In experiments on CuGaO2 (R-3m), the density is 6.034 g/cm³ (X-ray). We ran r2SCAN+U on 3R-copper gallium oxide and found that its mass density is 6.28 g/cm3 and its energy above the lowest-energy combination of other phases is -27 meV atom⁻¹.
We ran r2SCANh on VMnCuO4 in #63 and found that its theoretical E_gap is 2.1 eV.
In experiments on Ta2Si (I4/mcm), the density is 13.5 g/cm³ (C16, calculated from lattice constants). We ran DFT (r2SCAN) on Ta2Si in I4/mcm and found that its mass density is 13.49 g/cm3, its energy above the lowest-energy combination of other phases is -4 meV atom⁻¹, its cohesive energy E_c is 7.47 eV/atom and its Fermi-level density of states is 0.47 per eV per atom.
We ran r2SCANh on Ga2SiSe in #122 and found that its theoretical E_gap is 1.9 eV.
We ran DFT (r2SCAN) on the (12-38) facet of GaCo4Fe3 in #166 and found that its work function Φ is 4.2 eV.
When Sr3InSbO7 in I4mm is calculated with hybrid DFT (HSE06), the E_form is -2.2 eV/atom.
We ran DFT (r2SCAN) on wurtzite-derived Mg2SbN3 and found that its κ_L along the highest-κ direction at 300 K (r2SCAN, BTE) is 47.82 W m-1 K-1.
When ZnNdKTe3 in #63 is calculated with DFT (r2SCAN), the mass density is 4.99 g/cm3 and the energy above the lowest-energy combination of other phases is 25 meV atom⁻¹.
We ran DFT (r2SCAN) on Ir2HfMg in #225 and found that its mean atomic volume is 16 Å3/atom.
We ran DD-r2SCANH with spin-orbit coupling on Mg4Te3S in #160 and found that its theoretical E_gap is 3.2 eV.
We ran DFT (r2SCAN) on W3MgO9 in #164 and found that its E_form is -2.3 eV/atom.
We ran DFT (r2SCAN) on Mn2Co in Cmcm and found that its shear modulus is 83 GPa and its Young's modulus is 202 GPa.